Computed values

O vacancy near the interface of ZrO2 on SiO2 on Si(001), second SiO2/ZrO2 interface (3), 0.4 Å into the amorphous SiO2, mixed site with 1 Si and 2 Zr bonds / DFT-HSE06 (remark: one site in one model; this method missed its lab check) / isotropic Zr-91 hyperfine coupling of the atom with the most spin (charge state +1): 50.7 MHz